With B2GP-PLYP-D3(BJ)//ωB97X-D3(BJ), we obtain for gaseous RuMe⁻ (triplet, anion of: methylruthenium) a change in electronic energy from triplet to quintet of 0.19 eV.
Calculations on the gas-phase dissociative ionization e⁻ + PH2(NEt2) → PH2 + NEt2⁺ (rearranged) + 2 e⁻ with B2GP-PLYP-D3(BJ)//ωB97X-D3(BJ) (remark: not checked against measurements) yield a 0 K thermochemical limit for the reaction of 7.77 eV.
With B2GP-PLYP-D3(BJ)//ωB97X-D3(BJ), we obtain for TiOCl → TiO + Cl (gas phase) (remark: not checked against measurements) a BDE at 0 K of 4.58 eV.
With LAK on r²SCAN geometries, we obtain for Mg-doped GaAs (F-43m, 6.25% of Ga sites substituted, 1.4×10²¹ cm⁻³) (periodic charge-neutral doping, pristine r2SCAN lattice constants, SOC not included) (remark: the same calculation in HSE06 missed its lab check) a calculated doping-induced band gap change between the host-like band edges of 0.070 eV.
Calculations on one Ar atom on free-standing pristine monolayer InSe with transition-state theory on rev-vdW-DF2 on r²SCAN+rVV10 geometries (remark: not checked against measurements; rough, by a factor of ten or more; no tunnelling) yield a log10 of the through-sheet barrier-crossing rate (s⁻¹ per pore, from the gas phase at 1 bar, 25 °C) of -75.4 and a log10 of the through-sheet barrier-crossing rate (s⁻¹ per pore, from the gas phase at 1 bar, 400 °C) of -30.2.
Calculations on an O atom (neighbours Zn at 1.97 Å (which has 4 O), Zn at 1.97 Å (4 O), In at 2.08 Å (5 O), Zn at 2.19 Å (5 O)) in non-crystalline In–Ga–Zn oxide with [In]:[Ga]:[Zn] = 5:1:6 (pristine structure from quench run 2, 1 eV line broadening, absolute energy scale set by the measured peak of ZnO) with r²SCAN with a full core hole (remark: such values missed their lab check; a learned potential made the glass) yield a rising-edge energy at 0.25 Mb in the O K-edge absorption spectrum of 531.62 eV, a centre of gravity of the oxygen K-edge X-ray absorption spectrum over 528–548 eV of 538.54 eV, an O K-edge XANES peak energy (peak 1 of 4) of 533.1 eV, an O K-edge absorption peak energy (2nd of 4 peaks) of 537.5 eV, an energy of the 3rd of 4 peaks in the O K-edge XAS spectrum of 542.1 eV and an O K-edge XAS peak position (4th of 4 peaks) of 546.0 eV.
Calculations on CH₃I* → CH₃* + I* on Ir(111) with rev-vdW-DF2 yield a transition-state C–I bond length for the bond being broken of 2.63 angstrom, a magnitude of the imaginary vibrational wavenumber at the saddle point, slab kept rigid of 384 cm⁻¹, a net atomic Bader charges summed over the adsorbate in the transition state of 0.18 e and a ΔE_ZPE‡ for the forward reaction of -0.09 eV.
Calculations on a Zn atom (bonded to 4 O and 1 H; to 4 O without the defect; 1.71 Å from the defect) at interstitial H (charge -1; as H on metal; nearest metals Zn at 1.6 Å, Zn at 1.7 Å, Zn at 2.9 Å, Zn at 3.1 Å and In at 3.3 Å) in amorphous InGaZnO₄ with a low mass density of 5.53 g cm⁻³ with r²SCAN (remark: not checked against measurements; a learned potential made the glass; usually not the lowest form at this charge; without the cell's charged background, about 0.2 eV higher per unit of positive charge; with the core hole its sign may differ) yield an initial-state Zn 1s core-level binding energy shift relative to the Zn average in the defect-free film of -0.18 eV and an initial-state chemical shift of the Zn 1s XPS binding energy from the same atom's defect-free value of -0.17 eV.
With r²SCAN+rVV10, we obtain for a full inhibitor layer of aniline (bound by aniline + F* → C6H6N* + HF) on amorphous SiO₂ surface with 4.1 F atoms per nm² (1.45 nm² supercell, coverage of 3.4 molecules/nm²) (remark: one patch of a glass that a learned potential made; the full layer is unfavourable at 200 °C and 100 Pa; the slab has a lower form; this layer may not form) a maximum pinhole diameter after loss of the most weakly bound molecule of 3.7 angstrom, a θ_vdW of 0.80, a largest opening diameter of 3.6 angstrom and a mean z_top of the molecules above the surface of 4.0 angstrom.
Calculations on the gas-phase ion-pair formation e⁻ + GeMe3(CH2Ph) → GeMe3⁺ + CH2Ph⁻ + e⁻ with ωB97M-V//ωB97X-D3(BJ) (remark: not checked against measurements) yield a 0 K thermochemical limit for the reaction of 8.35 eV.
With r²SCAN+rVV10//rev-vdW-DF2, we obtain for BHCl* → BCl* + H* on Co(0001) (remark: the same calculation in rev-vdW-DF2 missed its lab check) a transition-state energy relative to the adsorbed reactant of 0.10 eV.
Calculations on an O atom (bonded to 3 In and 1 Zn at 2.11 to 2.24 Å) in non-crystalline In–Ga–Zn oxide with [In]:[Ga]:[Zn] = 3:1:1 (defect-free, melt-quenched sample 4) with HSE06 on r²SCAN geometries (remark: such values missed their lab check; a learned potential made the glass) yield a C_Q(¹⁷O) of -3.10 MHz.
Calculations on Ge on Si's site next to interstitial C in diamond cubic Si in Fd-3m (charge -1, spin 1/2, about Cs symmetry, nucleus: Si with 1 C at 1.80 Å and 3 Si at 2.32 to 2.44 Å, 2.72 Å from the atom with the most spin) with PBEsol on HSE06 geometries (remark: the isotropic part lacks core polarization) yield a ²⁹Si a_iso of -43.1 MHz and an anisotropic part b of the silicon-29 hyperfine interaction (where A∥ = a + 2b) of -0.41 MHz.
With RPBE//rev-vdW-DF2, we obtain for the bond scission of adsorbed CCCCC that gives CCC* and C2* on the Al-terminated (100) surface of RuAl (remark: not checked against measurements) a reaction energy at infinite separation of the adsorbed species of 1.07 eV.
With DD-PBE0 on HSE06 geometries, we obtain for Si on Hf's site in HfSiO4 in I41/amd (charge +1, spin 1/2, about C1 symmetry, nucleus: Si with 5 O at 1.74 to 1.87 Å and 1 Si at 2.54 Å, part of the defect, 3.05 Å from the atom with the most spin) (remark: a lower, rearranged state exists) a net spin within the atom's Voronoi cell of -0.002 electrons.
Calculations on Hf incorporated on the Be sublattice in wurtzite beryllia in P6₃mc, no. 186 (N_defect = 1e20 cm^-3, charge state +2, free-carrier scattering omitted) with HSE06 (partly with r²SCAN force constants) + T-matrix and Boltzmann transport (remark: the same calculation in r2SCAN missed its lab check on dopants that give free carriers; the defect's scattering is probably a little low; rough, as a distortion around the defect is nearly unstable) yield a mean phonon-defect scattering rate τ⁻¹ at a frequency of 3 THz of 870 ns⁻¹, a mean phonon-defect scattering rate τ⁻¹ at a frequency of 4 THz of 180 ns⁻¹, a mean phonon-defect scattering rate τ⁻¹ at a frequency of 6 THz of 100 ns⁻¹, a mean phonon-defect scattering rate τ⁻¹ at a frequency of 8 THz of 99 ns⁻¹, a mean phonon-defect scattering rate τ⁻¹ at a frequency of 12 THz of 120 ns⁻¹ and a mean phonon-defect scattering rate τ⁻¹ at a frequency of 16 THz of 140 ns⁻¹.
Calculations on the reaction ZrCl4 → ZrCl3* + Cl* on non-crystalline HfO₂ with 6.7 surface OH groups per square nanometer (simulation cell cross-section 1.19 nm²) with r²SCAN+rVV10 (remark: this method missed its lab check on barriers; includes a surface proton's move; one patch of a glass that a learned potential made) yield an activation barrier from the adsorbed state of 0.94 eV.
Calculations on one He atom in amorphous phase of ZrSiO₄ with r²SCAN on r²SCAN+rVV10 geometries (remark: the same calculation in r2SCAN+rVV10 missed its lab check on average over such films; a learned potential made the glass) yield a median of ETS − E_gas for permeation over 5 cells (TS: highest point of the easiest path through the glass, gas: free-gas reference state) of 0.74 eV and an overall diffusion barrier along the optimal minimum-energy path (MEP) through the glass, referenced to the lowest-energy site (5-cell median) of 0.70 eV.
Calculations on the band of the C-C stretch of CH bonded to two C and Hf (mixed with the bend of CH bonded to two C and Hf; the 2nd highest in wavenumber of 3 such; 6 modes per cell) at the reacting site after the step N-H* + Hf(MeCp)2Me(OMe) → N-Hf(MeCp)2(OMe)* + CH4 on β-Si3N4(0001) with 6.0 NH2 and 6.0 NH per nm² (1.5 nm² cell) with r²SCAN+rVV10 (remark: such values missed their lab check in r2SCAN+rVV10; the product may have lower forms) yield a harmonic wavenumber of the lowest mode in the band of 1384 cm⁻¹ and a harmonic wavenumber of the highest mode in the band of 1434 cm⁻¹.
Calculations on the etch step *AlH + *H → AlH2(g) (the Al is an adatom, and takes H from the terrace) on Al(111) with 0.9 H/nm² on the terrace (1.10 nm^2 surface supercell) with RPBE//r²SCAN+rVV10 (remark: not checked against measurements; the open-shell product is less sure; the saddle may be that of another motion) yield an overall barrier height with desorption, max(Ej − Ei) for state j after state i of 1.97 eV.
Calculations on a Ga atom (neighbours O at 1.80, 1.86 and 1.89 Å; nearest metal Ga at 2.92 Å; 1.84 Å from the defect) with the most spin in its sphere at an O vacancy (charge +1; the missing O was bonded to 1 In and 3 Ga; nearest metals Ga at 1.8 Å, Ga at 1.8 Å, Ga at 2.3 Å, In at 2.8 Å and Ga at 3.1 Å) in amorphous In-Ga mixed oxide with a molar In-to-Ga ratio of 1:2 with HSE06 on r²SCAN geometries (remark: a learned potential made the glass; this form is never the stable one in HSE06) yield a site-projected s spin magnetisation (PAW sphere) of 0.113 electrons, a l = 1 projected spin population in the atom's PAW augmentation sphere of 0.116 electrons and a local d spin magnetization in the PAW sphere of 0.009 electrons.
With r²SCAN, we obtain for Sn replacing Al at the (211) twin in θ CuAl₂ (substitutional at an Al site 0.7 Å from the GB plane, one solute per 0.74 nm²) (remark: not checked against measurements) a segregation energy relative to a substitutional site in bulk CuAl₂ (negative = favorable segregation) of 0.01 eV.
Calculations on MnI(CO)₅ → Mn(CO)₅ + I (gas phase) with PBE0-D3(BJ)//ωB97X-D3(BJ) (remark: not checked against measurements) yield a BDE at 0 K of 2.24 eV.
With B3LYP-D4/C-PCM, we obtain for the aqueous cleavage of the Ge-Cl bond of Ge(OH)3-Cl by H2O2 (keeping its O-O bond) (3 additional explicit water molecules, 1 M etchant, associative mechanism) (remark: this method missed its lab check) a free-energy increase ΔG at 25 °C between the two states identified by ωB97M-V as setting the barrier of 45.6 kJ mol⁻¹.